DFT results

## rhombohedral Na2CrO4 (sodium chromate) (space group R-3), +1% biaxial strain in the (0001) plane, other dimensions held
DFT (PBEsol) results
remark: without LO-TO splitting
highest zone-center phonon: 955 cm-1